Simulation summary

With HISS, we obtain for a monovacancy in diamond cubic elemental silicon (Fd3̄m) (spin magnetic moments of 1 and 0 μB in charge states -1 and -2, respectively) (remark: the spin is unsure; other motions may carry the capture; the carrier moves to other atoms on the way, and a lower barrier may exist; one vibration describes it poorly; such barriers missed their lab check, and real ones can be far lower) a Marcus capture barrier (hole capture at charge -2) of 0.60 eV.
With hybrid DFT (HSE06), we obtain for carbon in an interstitial position in baddeleyite-type hafnium(IV) oxide (M_tot = 0 μ_B at q = 0, M_tot = 1 μ_B at q = -1, metastable state at q = -1) (remark: one charge is never the lowest (negative U); the host also self-traps holes; from an extrapolated curve; such barriers missed their lab check, and real ones can be far lower) a Marcus capture barrier (hole capture at charge -1) of 0.91 eV.